{"formula": "RaPb2F6", "sg": "No. 71", "xc": "DFT-HSE06", "electronic dielectric constant": 2.72, "wavenumber of the softest optical phonon [cm⁻¹]": 8, "maximum vibrational wavenumber [cm⁻¹]": 325}
{"formula": "K2RuONI5", "sg": "No. 62", "xc": "r2SCAN+rVV10", "calculated density [g/cc]": 4.30, "decomposition energy (negative if stable) [meV/atom]": 59, "atomization energy per atom [eV/atom]": 3.19}
{"formula": "potassium arsenide", "sg": "No. 194", "xc": "vdW-DF-cx", "enthalpy of formation [eV/atom]": -0.36, "measured": "formation enthalpy -0.4825 eV/atom (298 K)"}
{"formula": "ThRhSi3", "sg": "No. 107", "xc": "linear response in PBEsol", "electron-phonon coupling constant": 0.39}
{"formula": "Cs2Ta3TcO12", "sg": "R3m", "xc": "BEEF-vdW", "calculated density [g/cc]": 6.12}
{"formula": "LuScS2", "sg": "No. 194", "xc": "DFT-r2SCAN", "net magnetization [μB/atom]": 0.00}
{"formula": "SrPbS2", "sg": "No. 123", "xc": "DFT-r2SCAN", "electron effective mass [m_e]": 0.20}
{"formula": "Lu(SeO3)F", "sg": "No. 11", "xc": "DFT-r2SCAN", "mean atomic volume [Å^3/atom]": 16.0}
{"formula": "Zr2SnB", "sg": "P63/mmc", "xc": "DFT-r2SCAN", "calculated density [g/cc]": 6.67, "atomization energy per atom [eV/atom]": 5.88, "electronic DOS g(E_F) [per eV per atom]": 0.266}
{"formula": "NaLaHgSe3", "sg": "No. 160", "xc": "r2SCAN+rVV10", "electron effective mass [m_e]": 0.17}
{"formula": "Ca7Tl3N2", "sg": "No. 65", "xc": "DFT-r2SCAN", "calculated density [g/cc]": 5.21, "decomposition energy (negative if stable) [meV/atom]": 7, "atomization energy per atom [eV/atom]": 3.29, "electronic DOS g(E_F) [per eV per atom]": 0.42}
{"formula": "Cs3AsO4", "sg": "Fmm2", "xc": "DFT-r2SCAN", "net magnetization [μB/atom]": 0.00}
{"formula": "GeBrCl", "sg": "No. 31", "xc": "a switching path", "theoretical polarization switching field [MV/cm]": 0.4}
{"formula": "TcAlSi", "sg": "No. 107", "xc": "DFT-r2SCAN", "net magnetization [μB/atom]": 0.00}
{"formula": "C16 Zr2Ni", "sg": "I4/mcm", "xc": "linear response in PBEsol", "electron-phonon coupling constant": 0.77}
{"formula": "CaMgGe2O6", "sg": "R3", "xc": "r2SCAN, averaged at 300 K", "⟨m_h*⟩ [m_e]": 5.18}
{"formula": "La3Ge3I2", "sg": "C2/m", "xc": "r2SCAN+rVV10", "net magnetization [μB/atom]": 0.00}
{"formula": "Li2VO2N", "sg": "No. 15", "xc": "r2SCAN+rVV10", "calculated bandgap energy [eV]": 2.00}
{"formula": "β-selenium dioxide", "sg": "No. 26", "case": "start: r²SCAN", "xc": "GW (G0W0@r2SCAN)", "calculated bandgap energy [eV]": 5.88}
{"formula": "yttrium phosphate", "sg": "No. 88", "xc": "DFT-r2SCAN", "calculated density [g/cc]": 4.70, "decomposition energy (negative if stable) [meV/atom]": 67, "atomization energy per atom [eV/atom]": 6.38, "measured": "YPO4 (I41/amd): density 4.31 g/cm³"}
{"formula": "rock-salt copper(I) bromide", "xc": "DFT-r2SCAN", "net magnetization [μB/atom]": 0.00}
{"formula": "SnBrF3", "sg": "No. 107", "xc": "DFT-HSE06", "calculated bandgap energy [eV]": 3.04}
{"formula": "K2TiH6", "sg": "Fm-3m", "xc": "DFT-r2SCAN", "calculated density [g/cc]": 1.45, "decomposition energy (negative if stable) [meV/atom]": 205, "atomization energy per atom [eV/atom]": 2.37}
{"formula": "zirconium nitride iodide", "sg": "No. 40", "xc": "r2SCAN+rVV10", "wavenumber of the softest optical phonon [cm⁻¹]": -27, "highest Γ-point phonon frequency including LO–TO splitting [cm⁻¹]": 665}
{"formula": "ilmenite CoMnO3", "xc": "r2SCAN+U", "enthalpy of formation [eV/atom]": -1.68}
{"formula": "MgPtCd2", "sg": "No. 225", "xc": "r2SCAN, from the optical spectrum", "conduction-electron plasma energy [eV]": 7.95}
{"formula": "Ag2ICl", "sg": "No. 156", "xc": "r2SCAN+rVV10", "electron effective mass for density of states calculations [m_e]": 0.27, "electron effective mass in the lightest direction [m_e]": 0.25, "heaviest principal electron mass [m_e]": 0.29, "splitting between the lowest and next conduction bands at the conduction band minimum [eV]": 2.20, "hole density-of-states effective mass [m_e]": 2.17, "smallest principal effective mass of holes [m_e]": 0.80}
{"formula": "Na2Mo3Te3", "sg": "No. 187", "xc": "the learned potential PET-MAD, at its own relaxed structure and not DFT's", "mean atomic volume of the MLFF-optimized structure [Å^3/atom]": 25.11, "MLIP formation energy (MLIP-relaxed structures) [eV/atom]": -0.545, "ΔE_MLIP vs. competing phases (all phases MLIP-relaxed) [meV/atom]": 71}
{"formula": "PaPtP", "sg": "No. 9", "xc": "DFT-r2SCAN", "enthalpy of formation [eV/atom]": -1.23}
{"formula": "ScBH", "sg": "No. 166", "xc": "r2SCAN+rVV10", "calculated density [g/cc]": 3.35, "decomposition energy (negative if stable) [meV/atom]": 56, "atomization energy per atom [eV/atom]": 5.08, "electronic DOS g(E_F) [per eV per atom]": 0.27}
{"formula": "RaRh2Ge2", "sg": "I4/mmm", "xc": "DFT-PBEsol", "electron-phonon resistivity at 300 K [μΩ cm]": 20.6}
{"formula": "NaHg2TaF8", "sg": "No. 163", "xc": "DFT-HSE06", "calculated bandgap energy [eV]": 5.73}